DFT results

At the r²SCAN+rVV10 level, Zr3TiO8 (space group P-43m) (remark: doubtful) shows an average electron effective mass of 2.02 m_0.
According to DFT-HSE06, Hg3Mg2S6Zn (space group No. 156) has an average electron effective mass of 0.16 m_0.
At the DFT-PBEsol level, Cd5ZnS3Se3 (space group P3m1) shows an average electron effective mass of 0.09 m_0.
According to DFT-PBEsol, Y2ScInN4 (space group C2/m) has an average electron effective mass of 0.37 m_0.